Computed values

r2SCAN+rVV10 run on clean bixbyite In2O3(111) surface, etch step F2(g) → F (on 1 In and 1 O) + F (on 2 In), with the surface's In-O parted (F2 breaking its F-F bond), supercell cross-section 1.78 nm² (remark: charges from the smooth valence density) finished: total QTAIM charge of the gas-derived atoms with the reaction products adsorbed = -1.07 e
r2SCAN+rVV10 run on β-Si3N4(10-10) surface with 4.5 NH2 groups and 4.5 NH groups per nm², etch step (*N)2Si(OH)2 + H2O(g) → (*N)Si(OH)3 + *NH (H2O breaking the Si-N back bond, with a neighbouring group of the surface as the proton's relay; once the site has reacted with 1 H2O), supercell cross-section 1.32 nm² (remark: charges from the smooth valence density) finished: total QTAIM charge of the gas-derived atoms with the reaction products adsorbed = -0.40 e
r2SCAN+rVV10 run on hydrogen-terminated 4H-SiC(000-1) with one C-H bond per top-layer C atom, etch step H2O2(g) → H2O (near the surface, with no covalent bond to it) + O (on the site's neighbour Si and a further C), with the surface's Si-C parted (the first reaction of H2O2 near the C-Si back bond of (*Si)3CH), supercell cross-section 0.98 nm² (remark: on the hexagonally stacked one of this polytype's two terraces; charges from the smooth valence density) finished: total QTAIM charge of the gas-derived atoms with the reaction products adsorbed = -1.42 e
r2SCAN+rVV10 run on clean MgO(100) surface, etch step CCl4(g) → CCl3 (on 2 Mg) + Cl (on 2 Mg), where the CCl3 is held only through its Cl, with no bond from its C to the surface (CCl4 breaking its C-Cl bond), supercell cross-section 1.41 nm² (remark: a far lower form of the product probably exists; charges from the smooth valence density) finished: total QTAIM charge of the gas-derived atoms with the reaction products adsorbed = -0.53 e
r2SCAN+rVV10 run on hydroxylated α-Al2O3(1-102) (4.1 nm⁻² terminal OH, 4.1 nm⁻² bridging OH), etch step HCl(g) → Cl (on 1 Al) + H (on 1 OH) (HCl splitting its H-Cl bond, starting over Al and O), supercell cross-section 1.22 nm² (remark: charges from the smooth valence density) finished: total QTAIM charge of the gas-derived atoms with the reaction products adsorbed = -0.12 e
r2SCAN+rVV10 run on bare hexagonal La2O3(0001), etch step SOCl2(g) → Cl (on 2 La) + SOCl (on 1 La and 1 O), with the surface's La-O formed (SOCl2 breaking its S-Cl bond), supercell cross-section 1.20 nm² (remark: charges from the smooth valence density) finished: total QTAIM charge of the gas-derived atoms with the reaction products adsorbed = -0.27 e